DFT results

CH<sub>3</sub>CH(CH<sub>3</sub>)NCH(O)CHNCH(CH<sub>3</sub>)CH<sub>3</sub> adsorbed on the Ni(111) surface by r2SCAN+rVV10//rev-vdW-DF2 (remark: the same calculation in rev-vdW-DF2 missed its lab check) → formation energy (against CH4(g), NH3(g), H2O(g) and H2(g)) 7.05 eV
interstitial F in non-crystalline InGaZnO<sub>4</sub>, fluoride site in the -1 state, F–cation distances 2.03 Å (Zn), 2.06 Å (Zn), 2.23 Å (In), E<sub>F</sub> at the CB edge, w.r.t. ½F<sub>2</sub> by DD-PBE0 (remark: a learned potential made the glass; not checked against measurements; one site in one model) → formation energy (charge -1) -4.01 eV
CH<sub>2</sub>CHC(O)CHCHCHC adsorbed on the Rh(111) surface by r2SCAN+rVV10//rev-vdW-DF2 (remark: the same calculation in rev-vdW-DF2 missed its lab check; the slab's lower magnetic state isn't used) → formation energy (against CH4(g), H2O(g) and H2(g)) 6.80 eV
one Cl atom replacing one O atom in amorphous In-Zn oxide (In:Zn atomic ratio 1:1), on O site, pre-defect bond distances 1.93 Å to Zn and 2.11/2.13/2.62 Å to In, E<sub>C</sub> − E<sub>F</sub> = 0, w.r.t. ½Cl<sub>2</sub> and ½O<sub>2</sub> by DFT-HSE06 (remark: a learned potential made the glass; not checked against measurements; one site in one model; includes a lasting rearrangement of the glass) → formation energy (charge +1) 0.62 eV
cyclo[C(CHC)CH(O)CCHCHCH]* on Ru(10-15) by rev-vdW-DF2 (remark: this method missed its lab check) → formation energy (against CH4(g), H2O(g) and H2(g)) 7.28 eV
oxygen interstitial (O_i) in a-In-Ga-Zn-O with In:Ga:Zn = 1:4:1, at a site where it rests at charge 0 as a peroxide ion, with O bonded to Ga at 1.92 Å, Ga at 1.95 Å, and O bonded to Zn at 2.07 Å, In at 2.25 Å, Fermi level at the conduction band minimum, against ½O2 by DD-PBE0 (remark: a learned potential made the glass; not checked against measurements, and a related check on crystals missed; a single hole may be bound too weakly; one site in one model) → formation energy (charge -1) -1.05 eV
SiC adsorbed on Al-terminated RuAl(100) by RPBE//rev-vdW-DF2 (remark: the same calculation in rev-vdW-DF2 missed its lab check) → formation energy (against CH4(g), SiH4(g) and H2(g)) 2.81 eV
O-vacancy defect near the SiO<sub>2</sub>–4H-SiC(11-20) interface, 3.9 Å into the amorphous SiO2 from interface 1, at a site bonded to 2 Si, Fermi level at the VBM of 4H-SiC, against O2 molecules by DFT-r2SCAN (remark: one site in one model; not checked against measurements) → formation energy (charge +1) 7.47 eV, formation energy (charge 0) 5.66 eV
CNH2 adsorbed on Ir(111) by rev-vdW-DF2 (remark: this method missed its lab check) → formation energy (against CH4(g), NH3(g) and H2(g)) 0.47 eV
Ti(N(CH3)2)3Cp(NH) adsorbed on N/Ti-terminated TiN(100) by optB88-vdW//rev-vdW-DF2 (remark: the same calculation in rev-vdW-DF2 missed its lab check) → formation energy (against Ti(s), CH4(g), NH3(g) and H2(g)) 7.31 eV
chlorine interstitial (Cl_i) in a-In-Ga-Zn-O with In:Ga:Zn = 1:3:6, at a site where it rests at charge -1 as a chloride ion, with Cl bonded to Zn at 2.43 Å, Ga at 2.51 Å, Zn at 2.79 Å, Fermi level at the conduction band minimum, against ½Cl2 by DD-PBE0 (remark: a learned potential made the glass; not checked against measurements; one site in one model) → formation energy (charge -1) -1.43 eV
O<sub>2</sub> interstitial in amorphous In-Zn oxide with a cation ratio of In:Zn = 1:3, site adjoining a void, optimized at q = 0 to O<sub>2</sub> of spin multiplicity 3, one O with no M–O bond, the other with a 2.47 Å bond to Zn, ε<sub>F</sub> at the CBM, chemical potential set by O<sub>2</sub> gas by DFT-r2SCAN (remark: a learned potential made the glass; not checked against measurements, and a related check on crystals missed; without dispersion; one site in one model; includes a lasting rearrangement of the glass) → formation energy (charge -2) 0.60 eV